Calculated properties

Calculations on a bilayer of WSSe (S-W-Se from the bottom) on WSSe (Se-W-S from the bottom) in AbA BcB stacking (at -2% biaxial strain, sites lettered from the bottom, anions in capitals) with rev-vdW-DF2 with spin-orbit coupling (remark: not checked against measurements) yield a splitting of the top two valence bands at K of 71 meV and a mean electrostatic potential at the upper layer's atoms minus the lower's of -65.1 mV.